Computed values

1. 3C-silicon carbide, C antisite on the Si site neighboring a C antisite on the Si site, 3C polytype, charge +1, spin 1/2, about Cs symmetry, nucleus: C with 1 C at 1.53 Å and 3 Si at 1.96 to 1.97 Å, 3.15 Å from the atom with the most spin, mean of 2 alike: HSE06 principal ¹³C hyperfine value (smallest in size) 3.82 MHz, principal ¹³C hyperfine value (middle in size) 4.05 MHz, principal ¹³C hyperfine value (largest in size) 12.4 MHz, core-polarization part of the isotropic ¹³C hyperfine coupling -2.78 MHz
2. cubic boron nitride, C at the B position neighboring O at the N position, charge -1, spin 1/2, about Cs symmetry, nucleus: C with 2 N at 1.43 Å and 1 B at 1.58 Å, part of the defect and with the most spin: HSE06 principal ¹³C hyperfine value (smallest in size) 240 MHz, principal ¹³C hyperfine value (middle in size) 240 MHz, principal ¹³C hyperfine value (largest in size) 474 MHz, core-polarization part of the isotropic ¹³C hyperfine coupling -88.2 MHz
3. diamond (carbon), substitutional Au dopant, charge 0, spin 3/2, about Td symmetry, nucleus: C with 4 C at 1.52 to 1.55 Å, 3.94 Å from the atom with the most spin, mean of 12 alike: HSE06 principal ¹³C hyperfine value (smallest in size) 10.3 MHz, principal ¹³C hyperfine value (middle in size) 10.3 MHz, principal ¹³C hyperfine value (largest in size) 14.5 MHz, core-polarization part of the isotropic ¹³C hyperfine coupling -1.15 MHz